Formula & Symmetry & System & Method & Remark & Result \\
\hline
tetragonal barium titanate & P4mm, no. 99 & point defect Gd$_\text{Ba}$ & HSE06 & the perfect host is probably unstable at 0 K & shortest Gd–O separation, defect charge +1 2.34 angstrom; Δr(Gd) from the lattice site, q = +1 0.47 angstrom; shortest Gd–O separation, defect charge 0 2.32 angstrom; Δr(Gd) from the lattice site, q = 0 0.48 angstrom \\
non-crystalline Ga-Zn oxide of metal composition Ga:Zn = 1:2 & - & O atom (bonded to 1 Ga and 2 Zn; 2.83 Å from the defect) at interstitial H (charge -1; as H on metal; nearest metals Zn at 1.7 Å, Ga at 1.7 Å, Ga at 2.7 Å, Zn at 2.8 Å and Zn at 3.1 Å) & HSE06 on r2SCAN geometries & such values missed their lab check; a learned potential made the glass; usually not the lowest form at this charge & ¹⁷O QCC (C_Q) 4.19 MHz \\
Si$_3$H$_8$ on Me-amd-precovered Ni/Si-terminated NiSi(111) (1.9 Me-amd/nm²) & - & 1.54 nm² cell, Me-amd: N,N'-dimethylacetamidinate & r2SCAN+rVV10//rev-vdW-DF2 & the search may have missed a lower arrangement of the layer; a rough estimate, and no saddle & penetration energy of the molecule through the preadsorbed layer vs. gas phase 0.37 eV \\
Ir(100): Ir(CH$_3$C(O)CHC(CH$_2$)O)(C$_2$H$_4$)$_2$* -> Ir(C$_2$H$_4$)$_2$* + CH$_3$C(O)CHC(CH$_2$)O* & - & - & harmonic transition-state theory on rev-vdW-DF2 & this method missed its lab check on barriers; a bond is so stretched that an adsorbate may be little more than its pieces; the barrier may be too low, as DFT didn't follow the whole path & log10 of the forward rate coefficient in s⁻¹ at 200 °C 10.2; log10 of the forward rate coefficient in s⁻¹ at 300 °C 10.6; log10 of the forward rate coefficient in s⁻¹ at 400 °C 10.9; log10 of the site-normalized backward rate constant in s⁻¹ at unit coverages, 300 °C 4.2 \\
VN & P-6m2 & Cd on V's site & r2SCAN & a structure wasn't relaxed in its final electronic state & q$_{Bader}$(Cd) 0.90 e; local magnetic moment on Cd 0.03 μB; relaxation volume 8.0 Å3; nearest Cd–N separation 2.22 angstrom; nearest Cd–V separation 2.63 angstrom \\
elementary step SiH$_3$Cl* → SiH$_2$Cl* + H* on the Si termination of NbSi$_2$(10$\bar{1}$2) at 6.5 nm⁻² Br precoverage & - & supercell area of 1.53 nm² & optB88-vdW//rev-vdW-DF2 & the same calculation in rev-vdW-DF2 missed its lab check on clean surfaces' barriers; the surface itself rearranges; the layer rearranges into a higher form than its reference, and a lower one may exist; getting through the layer probably has a higher barrier; it binds differently on the clean surface & ΔE$_{TS}$ relative to the clean surface (gas-phase reference for both) 1.39 eV \\
amorphous InGaZnO$_4$ with 6.9 OH groups/nm² & - & Ga atom (in C2H5Ga; bonded to C, and to 3 O of the surface) of the adsorbed product of the step O-H* + O-GaEt2* → (O)2GaEt* + C2H6 (earlier: GaEt3 binds at O-H and loses Et as C2H6), θ = 0.86 nm⁻² & PBEsol ΔSCF on r2SCAN+rVV10 geometries & its lab check passed, but had no case like this; one small patch, and a learned potential made the glass; the surface is metastable, as it has a lower form; its calibration, in a metal, may not carry over; the product may have lower forms & Ga 2p3/2 BE (vs. E$_{vac}$ of the adsorbate-free surface, one-point calibration to experiment) 1121.94 eV \\
unsupported 6-cation-layer (001) slab cleaved from ferroelectric o-ZrO$_2$ (Pca21) & - & 1×2 slab, polar c axis, OH⁻ and H⁺ adsorbed on the positive and negative faces respectively (2 each), 2 Lu-for-Zr substitution and 1 O vacancy, counts per 53 Å² cell, dopants mid-slab & r2SCAN on r2SCAN+rVV10 geometries & not checked against measurements; the doped film is only metastable; includes a rearrangement of a face; sensitive to the arrangement of H; its sign can depend on which middle layer the dopants took & doping-induced shift of the vacuum level at the positive polar face relative to that at the negative polar face -1.37 eV \\
reaction Mo(CH2CHCH2)Cp(CO)2* → Mo(cyclo[CCHCHCHCH])(CH2CHCH2)(CO)2* + H* on Mo(321) & - & - & rev-vdW-DF2 & - & ν‡ (magnitude of the imaginary frequency, fixed slab) 1115 1/cm; net Bader charge of the adsorbate at the transition state -3.36 e; E$_{ZPE}$(TS) − E$_{ZPE}$(IS) -0.18 eV \\
amorphous Y$_2$O$_3$ with one added Ni atom & - & q = +2, ensemble mean over amorphous models, lowest-energy site in each & r2SCAN & this method missed its lab check; a learned potential made the glass & separation of the nickel atom from its closest neighbor 1.88 angstrom \\
one H2O molecule on free-standing monolayer 1H-MoS2 with a hole of one ring (three Mo and three S columns) & - & chemisorbed & r2SCAN+rVV10 & one such state, which may not be the lowest & displacement of the most displaced sheet atom 0.08 angstrom; M$_{tot}$ (spin) 0.00 μB; μ$_{anti}$,max (PAW sphere) 0.44 μB; maximum local moment magnitude, PAW-sphere integrated 0.44 μB \\
fluorine ingress at the stepped (211) face of rhodium & - & 1.4 F/nm², most stable site at depth ≤ 2.15 Å → most stable site at 2.15–4.3 Å depth & BEEF-vdW on rescaled rev-vdW-DF2 geometries & not checked against measurements; a host atom moved far off its site; the saddle leads to a state with a displaced host atom; not the effective barrier, as the route passes a lower minimum that would trap the atom & energy of the saddle point relative to the starting site, without zero-point energy 1.41 eV \\
hexagonal rhenium & P6$_3$/mmc, no. 194 & isolated [2$\bar{1}$$\bar{1}$0] nanowire with a diameter of 0.97 nm, made, longitudinal transport at 300 K, 14 atoms per period & r2SCAN & not checked against measurements & ballistic conductance G with a rigid -0.2 eV shift of the Fermi level 12.7 G₀; ballistic conductance G with a rigid -0.1 eV shift of the Fermi level 12.8 G₀; ballistic conductance G with a rigid +0.1 eV shift of the Fermi level 12.6 G₀; ballistic conductance G with a rigid +0.2 eV shift of the Fermi level 12.6 G₀ \\
non-crystalline In-Zn oxide of metal composition In:Zn = 1:3 & - & O atom (bonded to 4 Zn; 3.91 Å from the defect) at interstitial H (charge +1; as a hydroxyl; nearest metals Zn at 2.3 Å, Zn at 2.4 Å, Zn at 2.5 Å, Zn at 2.8 Å and In at 3.3 Å) & LAK on r2SCAN geometries & such values missed their lab check; a learned potential made the glass; includes a lasting rearrangement of the glass & ¹⁷O QCC (C_Q) 2.39 MHz \\
quartz-type germanium dioxide & - & point defect Y$_\text{Ge}$, net magnetization 1 μB (q = 0), 0 μB (q = -1) & HSE06 & the same atoms are lower as another defect; such energies were too low in their lab check & vertical transition energy for radiative electron capture, initial charge state 0 1.85 eV; vertical optical transition energy for electron ionization at q = -1 4.87 eV; vertical PL energy, valence band hole captured by the defect at q = -1 0.72 eV; vertical hole photoionization energy of the defect in charge state 0 3.73 eV \\
amorphous Ga-Zn oxide (Ga:Zn = 1:5) & - & O atom (bonded to 1 Ga and 2 Zn; 1.73 Å from the defect) at interstitial H (charge -1; as a hydroxyl; nearest metals Zn at 2.3 Å, Zn at 2.3 Å, Ga at 2.4 Å, Zn at 2.4 Å and Zn at 2.6 Å) & r2SCAN & not checked against measurements; a learned potential made the glass; it may ionize in a larger cell; metals trap two of the electrons, and in HSE06 such forms are almost never as stable as charge +1; without the cell's charged background, about 0.2 eV higher per unit of positive charge; with the core hole its sign may differ & O 1s binding energy shift without final-state effects, relative to the O average in the defect-free film -0.14 eV; initial-state oxygen 1s core-electron binding energy minus that of the same atom without the defect 0.09 eV \\